Relaxed structures from a DFT study of an As vacancy near the interface of pseudomorphic Al0.25Ga0.75As on GaAs(001)

They can include metastable forms and reference structures, such as a clean host or a free molecule. Learned potentials proposed many of the starting structures, and made any amorphous part.

A periodic cell (Al12As95Ga84, charge -3), relaxed in HSE06:
191
Lattice="11.3359 0 0 0 11.3359 0 0 0 34.0223" pbc="T T T"
As 1.388 1.44 0.672
As 7.062 1.434 0.675
As 4.234 4.277 0.674
As 9.904 4.272 0.677
As 1.396 7.103 0.675
As 7.06 7.104 0.676
As 4.232 9.944 0.677
As 9.899 9.943 0.675
Ga 2.812 0.022 2.086
Ga 8.484 0.018 2.091
Ga 5.651 2.854 2.088
Ga 11.318 2.852 2.094
Ga 2.817 5.687 2.09
Ga 8.485 5.686 2.088
Ga 5.649 8.521 2.09
Ga 11.318 8.52 2.088
As 4.241 1.428 3.519
As 9.91 1.426 3.523
As 1.409 4.261 3.522
As 7.077 4.261 3.521
As 4.242 7.095 3.523
As 9.91 7.094 3.521
As 1.407 9.93 3.52
As 7.076 9.928 3.522
Ga 5.661 0.008 4.938
Ga 11.33 0.006 4.94
Ga 2.829 2.841 4.94
Ga 8.496 2.841 4.94
Ga 5.662 5.675 4.939
Ga 11.33 5.675 4.94
Ga 2.827 8.51 4.939
Ga 8.496 8.509 4.94
As 1.42 1.415 6.365
As 7.088 1.415 6.365
As 4.255 4.249 6.366
As 9.923 4.249 6.366
As 1.42 7.083 6.365
As 7.088 7.083 6.366
As 4.254 9.917 6.364
As 9.922 9.917 6.366
Ga 0.007 2.829 7.791
Ga 5.675 2.829 7.789
Ga 2.84 5.663 7.791
Ga 8.508 5.663 7.79
Ga 0.006 8.496 7.79
Ga 5.674 8.498 7.79
Ga 2.84 11.331 7.789
Ga 8.508 11.331 7.791
As 4.268 1.403 9.208
As 9.935 1.403 9.211
As 1.433 4.236 9.211
As 7.101 4.237 9.209
As 4.266 7.071 9.21
As 9.934 7.071 9.209
As 1.433 9.904 9.208
As 7.1 9.905 9.21
Ga 2.854 2.815 10.64
Ga 8.52 2.818 10.641
Ga 0.017 5.651 10.641
Ga 5.687 5.651 10.641
Ga 2.851 8.486 10.641
Ga 8.521 8.485 10.641
Ga 0.021 11.317 10.641
Ga 5.686 11.32 10.641
As 1.452 1.385 12.055
As 7.112 1.393 12.054
As 4.28 4.224 12.054
As 9.946 4.225 12.055
As 1.442 7.06 12.054
As 7.113 7.059 12.055
As 4.277 9.895 12.053
As 9.947 9.892 12.054
Ga 0.035 2.801 13.483
Ga 5.699 2.807 13.495
Ga 2.862 5.637 13.488
Ga 8.532 5.64 13.495
Ga 0.029 8.473 13.495
Ga 5.697 8.475 13.488
Ga 2.87 11.303 13.502
Ga 8.535 11.31 13.488
As 4.296 1.381 14.909
As 9.965 1.379 14.893
As 1.457 4.207 14.893
As 7.127 4.213 14.906
As 4.287 7.048 14.892
As 9.959 7.046 14.906
As 1.455 9.876 14.908
As 7.124 9.885 14.892
Ga 2.871 2.791 16.348
Ga 8.558 2.793 16.343
Ga 0.043 5.614 16.342
Ga 5.7 5.63 16.336
Ga 8.542 8.472 16.338
Ga 0.046 11.302 16.347
Ga 2.87 8.444 16.35
Ga 5.73 11.302 16.351
As 4.3 4.205 17.744
As 7.128 7.043 17.733
As 4.29 9.883 17.725
As 9.969 9.873 17.744
As 1.453 1.383 17.755
As 7.179 1.364 17.756
As 9.977 4.196 17.763
As 1.472 6.995 17.755
Ga 0.052 2.786 19.249
Ga 5.733 2.779 19.163
Ga 2.862 5.556 19.24
Ga 8.548 5.624 19.178
Ga 0.056 8.439 19.163
Ga 5.705 8.466 19.161
Ga 2.881 11.292 19.189
Ga 8.621 11.31 19.242
As 4.307 1.399 20.547
As 1.437 9.865 20.545
As 7.151 4.196 20.585
As 4.295 7.041 20.562
As 9.97 7.026 20.585
As 7.134 9.876 20.561
As 10.077 1.321 20.706
As 1.516 4.101 20.704
Ga 8.593 2.783 22.029
Al 0.051 5.586 22.014
Al 5.713 5.638 21.984
Ga 2.899 8.515 21.977
Ga 8.53 8.461 22.002
Al 5.663 11.274 21.963
Ga 2.842 2.52 22.276
Ga 0.328 11.329 22.267
As 7.056 1.414 23.377
As 4.268 4.276 23.365
As 1.411 7.108 23.376
As 7.078 7.079 23.397
As 9.911 9.916 23.359
As 4.083 10.1 23.398
As 10.051 4.133 23.473
Al 2.021 0.815 24.055
Ga 5.567 8.607 24.707
Ga 8.5 0.013 24.779
Ga 0.28 2.562 24.842
Ga 5.609 2.838 24.815
Ga 8.542 5.626 24.779
Ga 2.826 5.679 24.779
Ga 11.33 8.563 24.814
As 4.011 1.39 25.995
As 1.432 10.156 26.001
As 9.857 1.46 26.24
As 1.382 4.321 26.24
As 7.05 4.282 26.205
As 9.89 7.116 26.205
As 4.211 7.159 26.18
As 7.015 9.966 26.179
Al 11.296 -0.001 27.548
Al 5.515 0.093 27.467
Ga 2.843 2.874 27.547
Ga 2.744 8.66 27.469
Ga 8.439 2.86 27.618
Al 5.625 5.728 27.576
Al 11.309 5.727 27.617
Ga 8.445 8.546 27.577
As 6.975 1.435 28.989
As 1.378 1.452 28.986
As 4.226 4.301 29.018
As 9.888 4.286 29.029
As 7.045 7.119 29.023
As 1.39 7.186 28.99
As 4.203 9.98 28.98
As 9.878 9.954 29.018
Ga 2.788 0.048 30.397
Ga 8.434 0.037 30.389
Ga 5.624 2.874 30.424
Ga 11.313 2.855 30.41
Ga 2.795 5.733 30.388
Ga 8.471 5.701 30.427
Ga 11.296 8.546 30.424
Ga 5.616 8.555 30.394
As 9.877 1.44 31.843
As 1.39 4.294 31.844
As 4.212 1.448 31.862
As 7.054 4.28 31.867
As 4.221 7.124 31.852
As 9.892 7.115 31.868
As 1.385 9.962 31.861
As 7.043 9.951 31.855
Al 5.634 0.032 33.261
Al 11.299 0.033 33.258
Ga 2.801 2.872 33.259
Ga 8.479 2.859 33.263
Al 5.637 5.702 33.258
Al 11.312 5.693 33.262
Ga 2.804 8.536 33.26
Ga 8.469 8.533 33.261

A periodic cell (Al12As95Ga84, net moment 1 μB), relaxed in HSE06:
191
Lattice="11.3359 0 0 0 11.3359 0 0 0 34.0223" pbc="T T T"
As 1.395 1.424 0.67
As 7.068 1.42 0.681
As 4.243 4.265 0.679
As 9.91 4.262 0.676
As 1.401 7.089 0.681
As 7.067 7.089 0.674
As 4.242 9.929 0.676
As 9.908 9.931 0.679
Ga 2.821 0.009 2.097
Ga 8.491 0.007 2.105
Ga 5.657 2.842 2.104
Ga 11.325 2.842 2.102
Ga 2.824 5.676 2.105
Ga 8.491 5.676 2.1
Ga 5.657 8.509 2.102
Ga 11.325 8.51 2.103
As 4.244 1.42 3.521
As 9.914 1.421 3.524
As 1.411 4.254 3.524
As 7.08 4.255 3.523
As 4.247 7.089 3.524
As 9.913 7.088 3.523
As 1.412 9.924 3.522
As 7.079 9.921 3.524
Ga 5.664 0.003 4.945
Ga 11.334 0.004 4.946
Ga 2.831 2.836 4.946
Ga 8.5 2.837 4.946
Ga 5.666 5.671 4.946
Ga 11.333 5.671 4.946
Ga 2.831 8.506 4.946
Ga 8.499 8.505 4.946
As 1.42 1.415 6.367
As 7.088 1.415 6.367
As 4.254 4.249 6.366
As 9.922 4.249 6.368
As 1.42 7.084 6.367
As 7.088 7.083 6.367
As 4.254 9.918 6.367
As 9.922 9.918 6.366
Ga 0.006 2.832 7.79
Ga 5.673 2.833 7.789
Ga 2.84 5.666 7.79
Ga 8.507 5.666 7.789
Ga 0.006 8.501 7.79
Ga 5.674 8.5 7.79
Ga 2.84 11.334 7.789
Ga 8.509 11.334 7.79
As 4.262 1.411 9.21
As 9.932 1.41 9.213
As 1.429 4.243 9.212
As 7.096 4.245 9.21
As 4.263 7.078 9.211
As 9.929 7.079 9.21
As 1.428 9.913 9.21
As 7.096 9.912 9.21
Ga 2.848 2.825 10.635
Ga 8.516 2.829 10.632
Ga 0.013 5.662 10.631
Ga 5.683 5.662 10.635
Ga 2.848 8.495 10.632
Ga 8.516 8.495 10.634
Ga 0.018 11.33 10.637
Ga 5.682 11.33 10.631
As 1.441 1.404 12.063
As 7.104 1.407 12.051
As 4.271 4.239 12.055
As 9.937 4.242 12.053
As 1.435 7.074 12.051
As 7.105 7.074 12.058
As 4.271 9.908 12.052
As 9.939 9.907 12.055
Ga 0.02 2.826 13.476
Ga 5.691 2.821 13.477
Ga 2.853 5.655 13.472
Ga 8.525 5.657 13.482
Ga 0.023 8.489 13.477
Ga 5.689 8.493 13.477
Ga 2.865 11.32 13.487
Ga 8.525 11.327 13.473
As 4.292 1.398 14.908
As 9.943 1.404 14.894
As 1.442 4.239 14.897
As 7.114 4.231 14.9
As 4.272 7.07 14.891
As 9.949 7.068 14.904
As 1.445 9.897 14.901
As 7.114 9.908 14.895
Ga 2.856 2.811 16.313
Ga 8.533 2.815 16.328
Ga 0.032 5.652 16.332
Ga 5.69 5.651 16.307
Ga 2.858 8.473 16.328
Ga 8.533 8.493 16.315
Ga 0.033 11.327 16.311
Ga 5.723 11.326 16.339
As 1.439 1.404 17.737
As 4.277 4.228 17.724
As 7.114 7.065 17.719
As 4.279 9.906 17.726
As 9.957 9.912 17.732
As 7.157 1.392 17.782
As 9.961 4.219 17.751
As 1.449 7.054 17.769
Ga 5.69 2.819 19.147
Ga 8.532 5.648 19.136
Ga 5.701 8.487 19.129
Ga 2.859 11.316 19.148
Ga 0.033 2.803 19.198
Ga 2.858 5.598 19.183
Ga 0.027 8.507 19.162
Ga 8.621 11.331 19.224
As 4.29 7.052 20.539
As 7.125 9.903 20.546
As 4.259 1.406 20.564
As 7.125 4.223 20.559
As 9.947 7.066 20.557
As 1.439 9.933 20.587
As 10.098 1.351 20.717
As 1.474 4.151 20.652
Ga 2.869 8.482 21.922
Al 5.682 11.312 21.927
Ga 8.527 2.767 21.954
Al 5.694 5.645 21.955
Al 0.056 5.663 21.95
Ga 8.535 8.5 21.964
Ga 2.815 2.644 22.171
Ga 0.332 0.049 22.306
As 9.885 4.291 23.335
As 4.19 9.98 23.333
As 7.054 1.416 23.37
As 4.261 4.26 23.37
As 1.409 7.115 23.37
As 7.054 7.121 23.361
As 9.941 9.93 23.37
Al 2.5 0.206 24.309
Ga 2.846 5.705 24.742
Ga 8.472 11.316 24.742
Ga 5.626 2.833 24.799
Ga 8.447 5.707 24.8
Ga 11.308 8.52 24.808
Ga 5.611 8.556 24.771
Ga 11.097 3.07 25.006
As 4.067 1.374 26.019
As 1.425 10.037 26.072
As 9.869 1.39 26.214
As 1.444 4.294 26.213
As 7.053 4.257 26.204
As 4.227 7.116 26.196
As 9.89 7.095 26.212
As 7.049 9.942 26.194
Al 5.55 0.033 27.506
Ga 2.8 8.588 27.546
Ga 2.833 2.797 27.591
Ga 8.456 2.859 27.64
Al 5.641 5.689 27.605
Al 11.305 5.697 27.625
Ga 8.465 8.521 27.618
Al 0.013 11.33 27.59
As 1.388 1.426 29.026
As 7 1.41 28.977
As 4.224 4.259 29.004
As 9.904 4.265 29.036
As 1.4 7.138 28.991
As 7.054 7.095 29.029
As 9.902 9.944 29.01
As 4.224 9.954 29.006
Ga 2.811 0.015 30.445
Ga 8.455 0.016 30.412
Ga 5.639 2.849 30.435
Ga 2.807 5.694 30.415
Ga 5.637 8.525 30.433
Ga 11.311 8.522 30.439
Ga 11.316 2.843 30.454
Ga 8.478 5.684 30.451
As 4.231 1.431 31.865
As 9.881 1.423 31.851
As 1.401 4.274 31.855
As 7.062 4.258 31.862
As 4.227 7.098 31.852
As 9.903 7.1 31.864
As 1.396 9.931 31.865
As 7.062 9.934 31.856
Al 5.651 0.013 33.278
Al 11.309 0.012 33.272
Ga 8.482 2.843 33.287
Ga 2.817 2.853 33.284
Al 5.647 5.681 33.272
Al 11.32 5.681 33.279
Ga 2.815 8.511 33.285
Ga 8.483 8.517 33.283

A periodic cell (Al12As95Ga84, charge -2, net moment 1 μB), relaxed in HSE06:
191
Lattice="11.3359 0 0 0 11.3359 0 0 0 34.0223" pbc="T T T"
As 1.394 1.434 0.665
As 7.066 1.429 0.674
As 4.24 4.274 0.673
As 9.908 4.268 0.672
As 1.399 7.098 0.674
As 7.065 7.099 0.67
As 4.237 9.939 0.672
As 9.904 9.938 0.673
Ga 2.817 0.018 2.086
Ga 8.488 0.014 2.093
Ga 5.655 2.85 2.091
Ga 11.323 2.847 2.092
Ga 2.821 5.683 2.093
Ga 8.488 5.682 2.089
Ga 5.653 8.517 2.091
Ga 11.322 8.516 2.091
As 4.243 1.425 3.518
As 9.913 1.424 3.521
As 1.411 4.258 3.52
As 7.079 4.259 3.52
As 4.245 7.094 3.521
As 9.912 7.092 3.52
As 1.41 9.928 3.518
As 7.077 9.926 3.521
Ga 5.662 0.006 4.94
Ga 11.331 0.006 4.941
Ga 2.83 2.84 4.942
Ga 8.498 2.84 4.942
Ga 5.664 5.674 4.941
Ga 11.332 5.673 4.941
Ga 2.829 8.509 4.941
Ga 8.497 8.507 4.941
As 1.419 1.416 6.366
As 7.088 1.415 6.366
As 9.922 4.249 6.367
As 4.254 4.25 6.366
As 1.42 7.083 6.366
As 7.087 7.084 6.367
As 4.253 9.918 6.366
As 9.921 9.918 6.366
Ga 0.006 2.83 7.793
Ga 5.673 2.831 7.791
Ga 2.839 5.664 7.793
Ga 8.507 5.665 7.791
Ga 0.005 8.498 7.791
Ga 5.673 8.499 7.792
Ga 2.839 11.333 7.791
Ga 8.508 11.333 7.793
As 4.264 1.407 9.211
As 9.932 1.406 9.215
As 1.43 4.239 9.215
As 7.097 4.241 9.212
As 4.263 7.075 9.213
As 9.93 7.075 9.212
As 1.429 9.908 9.211
As 7.097 9.909 9.213
Ga 2.85 2.819 10.644
Ga 8.516 2.823 10.642
Ga 0.013 5.656 10.641
Ga 5.683 5.656 10.643
Ga 2.847 8.49 10.642
Ga 8.516 8.489 10.643
Ga 0.018 11.322 10.644
Ga 5.682 11.325 10.642
As 1.445 1.392 12.063
As 7.106 1.4 12.058
As 4.274 4.231 12.059
As 9.94 4.233 12.059
As 1.436 7.067 12.058
As 7.107 7.065 12.062
As 4.271 9.901 12.057
As 9.941 9.898 12.059
Ga 0.026 2.811 13.486
Ga 5.693 2.813 13.496
Ga 2.854 5.645 13.489
Ga 8.526 5.647 13.498
Ga 0.023 8.48 13.496
Ga 5.689 8.484 13.49
Ga 2.864 11.309 13.506
Ga 8.528 11.318 13.489
As 4.29 1.39 14.916
As 9.953 1.39 14.899
As 1.447 4.22 14.9
As 7.119 4.22 14.913
As 4.276 7.059 14.898
As 9.952 7.054 14.913
As 1.447 9.883 14.915
As 7.114 9.896 14.899
Ga 2.86 2.801 16.345
Ga 8.547 2.802 16.349
Ga 0.036 5.627 16.349
Ga 5.69 5.64 16.332
Ga 8.533 8.482 16.334
Ga 0.037 11.314 16.343
Ga 2.859 8.452 16.355
Ga 5.722 11.314 16.356
As 4.284 4.218 17.745
As 7.117 7.053 17.732
As 4.275 9.898 17.734
As 9.957 9.891 17.745
As 1.443 1.393 17.759
As 7.165 1.377 17.776
As 9.975 4.199 17.772
As 1.459 7.01 17.776
Ga 5.694 8.478 19.149
Ga 5.706 2.796 19.165
Ga 2.85 5.558 19.245
Ga 8.54 5.633 19.163
Ga 0.039 8.469 19.168
Ga 2.866 11.309 19.192
Ga 8.619 11.321 19.247
Ga 0.05 2.79 19.258
As 4.27 1.425 20.57
As 7.134 4.213 20.574
As 9.955 7.043 20.575
As 4.283 7.055 20.558
As 1.412 9.906 20.572
As 7.12 9.888 20.557
As 10.083 1.325 20.73
As 1.513 4.094 20.73
Ga 2.863 8.509 21.95
Al 5.666 11.309 21.939
Ga 8.562 2.785 21.996
Al 0.048 5.613 21.985
Al 5.706 5.656 21.97
Ga 8.512 8.466 21.984
Ga 0.298 -0.001 22.35
Ga 2.839 2.542 22.357
As 7.054 1.42 23.375
As 9.984 4.196 23.415
As 4.287 4.294 23.374
As 1.406 7.109 23.375
As 7.05 7.107 23.391
As 9.889 9.896 23.369
As 4.101 10.08 23.355
Al 2.277 0.556 24.078
Ga 5.562 8.609 24.743
Ga 0.15 2.685 24.769
Ga 5.622 2.846 24.812
Ga 2.84 5.692 24.766
Ga 8.506 5.662 24.786
Ga 11.323 8.55 24.81
Ga 8.483 11.334 24.766
As 4.038 1.386 26.001
As 1.437 10.13 26.005
As 9.885 1.429 26.201
As 1.409 4.286 26.198
As 7.061 4.275 26.207
As 9.896 7.107 26.206
As 4.212 7.151 26.191
As 7.023 9.961 26.19
Al 5.528 0.075 27.485
Ga 2.761 8.649 27.491
Ga 2.843 2.846 27.553
Ga 8.473 2.858 27.604
Al 5.635 5.716 27.583
Al 11.314 5.694 27.596
Ga 8.456 8.535 27.589
Al 11.321 11.333 27.551
As 1.385 1.442 28.993
As 7 1.431 28.971
As 4.228 4.286 29.006
As 9.904 4.275 29.026
As 7.052 7.111 29.023
As 1.394 7.162 28.97
As 4.212 9.973 28.99
As 9.891 9.951 29.007
Ga 2.797 0.038 30.412
Ga 8.446 0.03 30.39
Ga 11.321 2.848 30.422
Ga 5.638 2.866 30.416
Ga 2.802 5.722 30.388
Ga 8.479 5.692 30.428
Ga 5.626 8.545 30.405
Ga 11.304 8.531 30.416
As 9.882 1.433 31.841
As 1.398 4.288 31.842
As 4.225 7.114 31.847
As 7.054 9.947 31.849
As 4.225 1.444 31.855
As 7.061 4.272 31.859
As 9.9 7.108 31.86
As 1.39 9.947 31.854
Al 5.643 0.026 33.262
Al 11.305 0.023 33.257
Ga 2.812 2.867 33.261
Ga 8.483 2.853 33.267
Al 5.644 5.694 33.258
Al 11.318 5.688 33.263
Ga 2.809 8.527 33.264
Ga 8.477 8.527 33.263

A periodic cell (Al12As95Ga84, charge -2, net moment 1 μB), relaxed in HSE06:
191
Lattice="11.3359 0 0 0 11.3359 0 0 0 34.0223" pbc="T T T"
As 1.417 1.395 0.676
As 7.085 1.402 0.682
As 4.26 4.241 0.68
As 9.925 4.237 0.681
As 1.417 7.068 0.682
As 7.085 7.066 0.681
As 4.254 9.909 0.683
As 9.924 9.906 0.681
Ga 0.004 2.819 2.093
Ga 5.672 2.824 2.097
Ga 2.838 5.658 2.095
Ga 8.506 5.655 2.096
Ga 0.003 8.491 2.097
Ga 5.67 8.491 2.095
Ga 2.835 11.326 2.097
Ga 8.504 11.325 2.095
As 4.249 1.413 3.525
As 9.917 1.411 3.525
As 1.416 4.245 3.522
As 7.084 4.246 3.526
As 4.249 7.08 3.526
As 9.917 7.079 3.525
As 1.414 9.914 3.526
As 7.082 9.914 3.525
Ga 2.832 2.833 4.942
Ga 8.501 2.832 4.942
Ga -0.001 5.665 4.94
Ga 5.667 5.667 4.942
Ga 2.832 8.501 4.942
Ga 8.5 8.5 4.942
Ga 5.665 11.335 4.941
Ga 11.333 11.334 4.942
As 1.41 1.421 6.367
As 7.078 1.421 6.366
As 4.245 4.256 6.367
As 9.913 4.255 6.366
As 1.41 7.089 6.366
As 7.078 7.089 6.367
As 4.244 9.924 6.367
As 9.912 9.923 6.367
Ga 2.827 0.008 7.789
Ga 8.495 0.007 7.787
Ga 5.661 2.842 7.788
Ga 11.33 2.842 7.788
Ga 2.828 5.676 7.787
Ga 8.496 5.676 7.788
Ga 5.661 8.51 7.788
Ga 11.329 8.51 7.788
As 4.239 1.432 9.21
As 9.907 1.43 9.208
As 1.406 4.266 9.207
As 7.074 4.265 9.209
As 4.239 7.099 9.208
As 9.907 7.099 9.209
As 1.405 9.933 9.21
As 7.073 9.933 9.208
Ga 5.657 0.017 10.634
Ga 11.323 0.018 10.635
Ga 2.822 2.854 10.634
Ga 8.491 2.85 10.634
Ga 5.657 5.686 10.634
Ga 11.325 5.685 10.634
Ga 2.823 8.519 10.634
Ga 8.49 8.519 10.634
As 1.398 1.446 12.05
As 9.904 4.274 12.049
As 7.069 1.439 12.051
As 4.235 4.276 12.052
As 1.402 7.108 12.051
As 7.069 7.108 12.051
As 4.235 9.942 12.05
As 9.901 9.942 12.052
Ga 2.817 0.031 13.474
Ga 8.485 0.026 13.484
Ga 5.653 2.859 13.48
Ga 11.318 2.864 13.485
Ga 2.818 5.696 13.484
Ga 8.487 5.693 13.478
Ga 5.652 8.529 13.481
Ga 11.321 8.528 13.48
As 4.228 1.449 14.89
As 9.896 1.449 14.897
As 1.397 4.286 14.898
As 7.068 4.281 14.89
As 4.229 7.122 14.897
As 9.899 7.114 14.891
As 1.395 9.959 14.886
As 7.061 9.951 14.898
Ga 5.64 0.036 16.329
Ga 11.317 0.037 16.328
Ga 2.813 2.867 16.328
Ga 8.477 2.867 16.334
Ga 5.649 5.699 16.319
Ga 11.317 5.71 16.334
Ga 8.484 8.534 16.324
Ga 2.813 8.555 16.323
As 1.4 1.448 17.74
As 7.043 1.458 17.742
As 4.23 4.291 17.729
As 9.908 4.278 17.736
As 7.062 7.12 17.728
As 1.388 7.158 17.732
As 9.894 9.96 17.733
As 4.216 9.973 17.751
Ga 2.809 5.728 19.138
Ga 8.472 0.04 19.161
Ga 2.808 0.058 19.215
Ga 5.613 2.865 19.194
Ga 11.333 2.869 19.185
Ga 8.484 5.7 19.155
Ga 5.644 8.545 19.158
Ga 11.315 8.573 19.194
As 1.413 4.33 20.544
As 9.887 1.447 20.569
As 4.17 1.506 20.649
As 7.069 4.281 20.559
As 4.224 7.136 20.565
As 9.894 7.125 20.562
As 1.367 10.01 20.646
As 7.048 9.963 20.577
Al 5.631 0.06 22
Ga 8.526 2.911 22.015
Al 5.676 5.723 21.966
Al 11.265 5.653 21.988
Ga 2.79 8.53 22.013
Ga 8.465 8.518 21.993
Al 11.232 0.064 22.118
Ga 2.74 2.968 22.14
As 7.111 1.416 23.391
As 10.11 4.077 23.434
As 4.313 4.341 23.402
As 1.409 7.048 23.387
As 7.105 7.068 23.4
As 9.863 9.893 23.426
As 4.199 9.976 23.41
Ga 1.173 1.741 23.598
Ga 8.609 5.553 24.733
Ga 5.686 2.841 24.782
Ga 5.658 8.503 24.806
Ga 11.334 8.471 24.793
Ga 2.744 0.034 24.884
Ga 8.554 0.05 24.892
Ga 2.795 5.607 24.87
As 10.123 1.513 26.033
As 1.325 3.998 25.98
As 4.27 1.427 26.23
As 7.139 4.218 26.207
As 9.944 7.02 26.203
As 4.255 7.067 26.216
As 7.093 9.902 26.216
As 1.387 9.873 26.264
Ga 8.613 2.728 27.522
Al 0.081 5.512 27.482
Al 11.262 0.024 27.569
Ga 2.798 2.88 27.563
Al 5.698 5.636 27.594
Ga 2.84 8.459 27.641
Ga 8.522 8.459 27.603
Al 5.68 11.313 27.619
As 1.421 1.389 29.003
As 7.121 1.397 29.01
As 4.27 4.23 29.021
As 9.949 4.215 28.992
As 1.404 6.993 28.995
As 7.095 7.053 29.033
As 4.255 9.905 29.043
As 9.931 9.889 29.03
Ga 0.016 2.805 30.414
Ga 5.69 2.806 30.416
Ga 2.849 5.638 30.43
Ga 8.533 5.626 30.411
Ga 0.01 8.446 30.408
Ga 5.678 8.479 30.439
Ga 2.824 11.328 30.432
Ga 8.508 11.304 30.432
As 4.262 1.399 31.862
As 9.93 1.394 31.863
As 1.425 4.225 31.867
As 7.099 4.229 31.859
As 4.257 7.063 31.87
As 9.928 7.052 31.866
As 1.417 9.884 31.854
As 7.089 9.899 31.877
Ga 2.844 2.815 33.274
Ga 8.512 2.812 33.27
Al 0.011 5.644 33.272
Al 5.68 5.646 33.267
Ga 2.838 8.486 33.274
Ga 8.511 8.478 33.274
Al 0.005 11.309 33.264
Al 5.67 11.32 33.275
